Simulation summary

We ran DFT (r2SCAN) on C15 TaCo$_2$ and found that its average DOS within approximately ±0.4 eV of the Fermi level is 1.009 states/eV per atom, its spin polarization near the Fermi level is 4.69 % and its largest atomic spin magnetic moment is 1.460 Bohr magnetons. When a substitutional P impurity at the S site (PS) (next to 1 Hf and 2 Zr) in a sheet of HfZrTaS$_6$ (1 in 18) is calculated with BEEF-vdW, the ΔE$_{sub}$ is 1.82 eV. When CsCa$_2$O$_6$I (space group R3) is calculated with SevenNet-0 (machine-learned potential), the cell volume per atom is 16.5 A^3/atom. When a substitutional Sb impurity at the Mo site (SbMo) in TiMo$_2$TaS$_8$ (space group P$\bar{6}$m2) (1 in 6) is calculated with rVV10, the average DOS within approximately ±0.4 eV of the Fermi level is 0.434 states/eV per atom. When the (010) facet of Cd$_3$SeTe$_2$ (space group Cc) (6.7 Å film) is calculated with DFT (PBEsol), the specific surface energy is 0.32 J/m^2. When a neutral O interstitial in Lu2ScAlO6 (space group R3) (40-atom cell, from the pure elements) is calculated with DFT (PBEsol), the ΔE$_f$ is 0.50 eV. When a neutral In interstitial (In$_{\mathrm{i}}$) in BaAu$_2$In (space group R$\bar{3}$m) (32-atom cell, from the pure elements) is calculated with r²SCAN+SOC (remark: doubtful: it includes the strain energy of another functional's geometry), the ΔE$_f$ is 0.57 eV. When the (001) surface of Fe2Co (space group Fmmm) (5.9 Å film) is calculated with DFT (PBEsol), the average nearest-neighbor distance is 2.391 angstrom, the separation of the film's two opposite outermost atomic planes is 3.886 angstrom and the shortest interatomic distance is 2.391 angstrom. We ran DFT (PBEsol) on Ag substituting for Hg (next to 2 Se and 2 Te) in Cd2Hg2Se3Te (space group P1) (1 in 8) and found that its ΔE$_{sub}$ is 0.67 eV. We ran MACE-MPA-0 (machine-learned potential) on the (001) facet of Ta$_2$Cr (space group I4/mmm) (9.7 Å film) and found that its specific surface energy is 2.60 J/m^2. We ran DFT (PBEsol) on the (1 0 0) Cs2IrCl4Br2 surface (space group I4/mmm, No. 139) (3.7 Å thick film) and found that its computed band gap is 0.00 eV. We ran vdW-DF-cx on the (11-20) surface of Ir2PdNi (space group R-3m) (6.7 Å film) and found that its work function φ is 4.60 eV. When V$_5$Si (space group Cmmm) is calculated with HSE12s, the average DOS within approximately ±0.2 eV of the Fermi level is 0.523 states/eV per atom. We ran DFT (r2SCAN) on a neutral P vacancy (VP) in GaBPAs (space group R3m) (under -1.2% of biaxial strain in the (0001) plane (on the ordered crystal's own axes), 28-atom cell) and found that its net μ$_{spin}$ per cell is 1 Bohr magnetons and its largest atomic spin magnetic moment is 0.127 Bohr magnetons. When In substituting for Ge in L12 Ni3Ge (space group Pm-3m) (1 in 8) is calculated with DFT (r2SCAN), the ΔE$_{sub}$ is 1.01 eV. When C substituting for Ge in Ge3Si3N8 (space group P-6) (1 in 6) is calculated with TASK, the optical transition energy (median) is 11.11 eV. When Sc$_2$CrCo$_3$ (space group C2/m) is calculated with PBEsol+DMFT, the long-time d-shell moment in the paramagnet (maximum over sites) is 2.947 Bohr magnetons and the largest equal-time local magnetic moment of any d shell is 3.333 Bohr magnetons. We ran MS0 on AgGe$_2$As$_3$ (space group Cc) (remark: doubtful: it includes the strain energy of another functional's geometry) and found that its enthalpy of formation is 0.02 eV per atom. When the (001) surface of Ir2Ni (space group Pnma) (15.8 Å film) is calculated with r²SCAN-L (remark: doubtful: it includes the strain energy of another functional's geometry), the specific surface energy is 2.34 J/m^2. We ran DFT (r2SCAN) on a (100)-oriented slab of Ti$_2$Nb$_3$Ru$_5$ (about 13 Å thick ({211} on the underlying cubic axes)) and found that its work function φ is 4.11 eV. When a substitutional Ba impurity at the Cs site (BaCs) in Cs$_2$AgF$_5$ (space group P4/mmm) (25% Ba) is calculated with PBEsol+SOC (remark: doubtful: the cells may be in different spin or electronic states, so their differences needn't come from the stated change), the net μ$_{spin}$ per cell is 0.094 Bohr magnetons and the largest atomic spin magnetic moment is 0.038 Bohr magnetons. We ran HSE06+BSE on the (001) facet of SrPtH$_4$ (space group Immm) (3.5 Å film) and found that its lowest direct exciton binding energy is 1.236 eV and its E$_{opt}$ (first bright exciton) is 1.425 eV. We ran BLYP on the (100) facet of Sc$_3$Pd$_2$ (space group P4/mbm) (3.6 Å film) and found that its work function φ is 2.54 eV. When TaSSe (space group R3m) is calculated with r²SCAN+D3(BJ), the average DOS within approximately ±0.2 eV of the Fermi level is 0.748 states/eV per atom and the average Fermi velocity is 2.741 10⁵ m/s.